Simulation summary

With HSE, we obtain for monoclinic CuAgAu2In2Al2Te8 [C2] a calculated density of 6.237 g/cc, a mean nearest-neighbour (NN) spacing of 2.669 Å, a length of lattice vector a of 8.841 Å, a cell parameter along the b axis of 12.73 Å, a cell parameter along the c axis of 8.846 Å and a cell angle beta (conventional cell) of 90.01 deg. Calculations on monoclinic Ba4SrCaO6 [C2/m] with r²SCAN yield a calculated density of 5.539 g/cc, a mean nearest-neighbour (NN) spacing of 2.585 Å, a length of lattice vector a of 6.556 Å, a cell parameter along the b axis of 11.49 Å, a cell parameter along the c axis of 6.549 Å and a cell angle beta (conventional cell) of 110.0 deg. With r²SCAN, we obtain for Pd3AgCu3AuIn4 [P3m1] a calculated density of 10.60 g/cc, a mean nearest-neighbour (NN) spacing of 2.694 Å, a length of lattice vector a of 4.464 Å, a cell parameter along the c axis of 11.57 Å, a mean interatomic distance between copper and its 14 nearest neighbouring atoms of 2.946 Å and a mean interatomic distance between gold and its 14 nearest neighbouring atoms of 3.020 Å. With r²SCAN, we obtain for orthorhombic HfSc2Pt2Ag3 [Amm2] a calculated density of 10.81 g/cc, a mean nearest-neighbour (NN) spacing of 2.766 Å, a length of lattice vector a of 3.260 Å, a cell parameter along the b axis of 12.64 Å, a cell parameter along the c axis of 7.323 Å and a mean interatomic distance between scandium and its 12 nearest neighbouring atoms of 3.008 Å. Calculations on triclinic Mn2Fe7Co [P1] with GGA-PBEsol yield a calculated density of 8.615 g/cc, a mean nearest-neighbour (NN) spacing of 2.395 Å, a length of lattice vector a of 4.617 Å, a cell parameter along the b axis of 4.618 Å, a cell parameter along the c axis of 6.087 Å and a mean interatomic distance between iron and its 8 nearest neighbouring atoms of 2.411 Å. Calculations on orthorhombic Cd3ZnSTeSe2 [Amm2] with GGA-PBEsol yield a calculated density of 5.495 g/cc, a mean nearest-neighbour (NN) spacing of 2.554 Å, a length of lattice vector a of 4.216 Å, a cell parameter along the b axis of 8.552 Å, a cell parameter along the c axis of 12.07 Å and a mean interatomic distance between tellurium and its 4 nearest neighbouring atoms of 2.733 Å. Calculations on Ba4Cu8Te5Se3 [Pm] with GGA-PBEsol yield a calculated density of 6.893 g/cc, a mean nearest-neighbour (NN) spacing of 2.660 Å, a length of lattice vector a of 9.790 Å, a cell parameter along the b axis of 4.311 Å, a cell parameter along the c axis of 11.03 Å and a cell angle beta (conventional cell) of 90.03 deg. Calculations on Cu6BiSbTe8 [Amm2] with GGA-PBEsol yield a calculated density of 6.549 g/cc, a mean nearest-neighbour (NN) spacing of 2.574 Å, a cell parameter along the c axis of 12.02 Å, a mean interatomic distance between bismuth and its 4 nearest neighbouring atoms of 2.930 Å and a mean interatomic distance between antimony and its 4 nearest neighbouring atoms of 2.850 Å. Calculations on monoclinic Zn2Ga4Se5S3 [Pm] with rev-vdW-DF2 yield a calculated density of 4.765 g/cc, a mean nearest-neighbour (NN) spacing of 2.394 Å, a length of lattice vector a of 6.613 Å, a cell parameter along the b axis of 3.819 Å, a cell parameter along the c axis of 12.63 Å and a cell angle beta (conventional cell) of 100.3 deg. With r²SCAN, we obtain for tetragonal Zr5Ni2Pt [P-4m2] a calculated density of 8.767 g/cc, a mean nearest-neighbour (NN) spacing of 2.677 Å, a length of lattice vector a of 5.262 Å, a cell parameter along the c axis of 5.258 Å, a mean interatomic distance between platinum and its 2 nearest neighbouring atoms of 2.629 Å and a mean interatomic distance between nickel and its 2 nearest neighbouring atoms of 2.854 Å. With r²SCAN, we obtain for orthorhombic Ta4Mo5 [Fmmm] a calculated density of 13.37 g/cc, a mean nearest-neighbour (NN) spacing of 2.732 Å, a length of lattice vector a of 4.553 Å, a cell parameter along the b axis of 9.685 Å, a cell parameter along the c axis of 13.56 Å and a mean interatomic distance between tantalum and its 14 nearest neighbouring atoms of 2.978 Å. Calculations on monoclinic Ba4Ni4SiGe7 [Cm] with GGA-PBEsol yield a calculated density of 6.576 g/cc, a mean nearest-neighbour (NN) spacing of 2.611 Å, a length of lattice vector a of 9.138 Å, a cell parameter along the b axis of 8.437 Å, a cell parameter along the c axis of 8.947 Å and a cell angle beta (conventional cell) of 104.8 deg. Calculations on Rb2KCu3P2 [R-3m] with HSE yield a calculated density of 3.725 g/cc, a mean nearest-neighbour (NN) spacing of 2.724 Å, a length of lattice vector a of 5.957 Å, a cell parameter along the c axis of 20.13 Å and a mean interatomic distance between phosphorus and its 3 nearest neighbouring atoms of 2.250 Å. With HSE, we obtain for monoclinic MgAl2Se2S2 [C2] a calculated density of 3.027 g/cc, a mean nearest-neighbour (NN) spacing of 2.333 Å, a length of lattice vector a of 12.77 Å, a cell parameter along the b axis of 5.281 Å, a cell parameter along the c axis of 5.332 Å and a cell angle beta (conventional cell) of 113.6 deg. With r²SCAN, we obtain for monoclinic Mo2WAl3O12 [C2/m] a calculated density of 5.984 g/cc, a mean nearest-neighbour (NN) spacing of 1.882 Å, a length of lattice vector a of 8.523 Å, a cell parameter along the b axis of 6.641 Å, a cell parameter along the c axis of 6.940 Å and a cell angle beta (conventional cell) of 113.6 deg. Calculations on monoclinic AlSbO4 [C2/m] with HSE yield a calculated density of 5.021 g/cc, a mean nearest-neighbour (NN) spacing of 1.854 Å, a length of lattice vector a of 12.16 Å, a cell parameter along the b axis of 3.825 Å, a cell parameter along the c axis of 6.342 Å and a cell angle beta (conventional cell) of 107.4 deg.